Computed values

At the PET-OMat-S (machine-learned potential) level, RuAu5 (space group C2/m) shows a lowest optical phonon at the zone centre (negative if imaginary) of 49.47 cm⁻¹.
At the r2SCAN level, Pb4PBiS (space group I4mm) (at 1 GPa) (remark: doubtful) shows a density of states within about 0.2 eV of the Fermi level of 0.113 states/eV per atom.
At the r²SCAN+D3(BJ) level, PtTa2S4Se2 (space group C2/m) shows a volume of 20 Å³/atom.
According to PBEsol, Rb2K2CdBi2 (space group R-3m) (biaxially strained by +2% in the (10-10) plane) has a calculated smallest direct gap of 0.385 eV.
Measurements on FeS (troilite, P-62c) find a bulk modulus of 82 GPa (single crystal, diamond-anvil XRD). According to HSE06, FeS (space group P6_3/mmc) has a bulk modulus of 139 GPa.
At the SevenNet-0 (machine-learned potential) level, Y2Pd6In (space group P-3m1) shows an elastic constant C44 of 2.40 GPa and a Poisson's ratio (Hill average) of 0.457.
According to HSE06, ordered ZnSe0.25S0.25Te0.5 (space group Aem2) has an energy of formation of -0.7 eV/atom.
According to PBEsol, La8P3NS3 (space group R-3m) (+2% (10-10) biaxial strain, out-of-plane dimension fixed) has a calculated band gap of 0.0 eV.